DFT results

Cr5Ga intermetallic [P-3m1, trigonal], (0001) face
functional: DFT (r2SCAN)
surface energy γ: 2.36 J m-2

Zr3ZnS (zirconium zinc sulfide) [Cmcm, orthorhombic], (1 3 1) face
functional: DFT (r2SCAN)
surface energy γ: 1.52 J m-2

Ge5Si11(1 0 -1) surface [P1, triclinic]
functional: DFT (r2SCAN)
remark: may be polar
surface energy γ: 1.46 J m-2

LiSiB(3 1 1) surface [F-43m, cubic]
functional: DFT (r2SCAN)
remark: may be polar
surface energy γ: 2.02 J m-2

NbFe6Ge6 (niobium iron germanide) [P6/mmm, hexagonal], (0001) face
functional: DFT (r2SCAN)
surface energy γ: 1.20 J m-2

Ni2In-type MnNiGe(0001) surface
functional: DFT (r2SCAN)
surface energy γ: 1.25 J m-2

Sc3Ni3Ga intermetallic [Cmcm, orthorhombic], (1 3 1) face, no spin
functional: DFT (r2SCAN)
surface energy γ: 1.61 J m-2

K2SeO4 [Pnma], (010) surface
functional: DFT (r2SCAN)
surface energy γ: 0.31 J m-2

dolomite-type SrSn(BO3)2(01-12) surface
functional: DFT (r2SCAN)
surface energy γ: 0.88 J m-2

rock-salt BaTe [Fm-3m], (110) surface
functional: DFT (r2SCAN)
surface energy γ: 0.45 J m-2

Fe3Ir8 intermetallic [C2/m, monoclinic], (1 1 3) face
functional: r2SCAN+rVV10
surface energy γ: 2.72 J m-2

GdScO3 [Pnma], (100) surface
functional: DFT (r2SCAN)
surface energy γ: 1.37 J m-2

Al4CO4(0 1 0) surface [Cmc21, orthorhombic]
functional: DFT (r2SCAN)
surface energy γ: 1.46 J m-2

Te2SeO7(1 2 0) surface [Pmn21, orthorhombic]
functional: DFT (r2SCAN)
surface energy γ: 0.30 J m-2

GeSe2(1 3 0) surface [Ibam, orthorhombic]
functional: r2SCAN+rVV10
surface energy γ: 0.14 J m-2

CF4(0 0 1) surface [C2/c, monoclinic]
functional: r2SCAN+rVV10
surface energy γ: 0.09 J m-2

K2NiH5 (potassium nickel hydride) [P4/mmm, tetragonal], (2 0 1) face, no spin
functional: DFT (r2SCAN)
surface energy γ: 0.23 J m-2

TiIrSi (titanium iridium silicide) [Pnma, orthorhombic], (2 1 0) face
functional: DFT (r2SCAN)
surface energy γ: 2.23 J m-2

Fe5B3 (iron boride) [I4/mcm, tetragonal], (2 1 1) face
functional: DFT (r2SCAN)
surface energy γ: 2.87 J m-2

Sc6Au5Cd intermetallic [Cmmm, orthorhombic], (0 1 0) face
functional: DFT (r2SCAN)
surface energy γ: 1.21 J m-2

MgVO3 (magnesium vanadium oxide) [Cmcm, orthorhombic], (1 1 0) face
functional: DFT (r2SCAN)
surface energy γ: 1.00 J m-2

MnCuGa intermetallic [P63/mmc, hexagonal], (11-24) face
functional: DFT (r2SCAN)
surface energy γ: 1.39 J m-2

Fe3Rh intermetallic [P-6m2, hexagonal], (10-10) face
functional: DFT (r2SCAN)
surface energy γ: 1.91 J m-2

As2TeS2(1 0 1) surface [C2/m, monoclinic]
functional: r2SCAN+rVV10
surface energy γ: 0.22 J m-2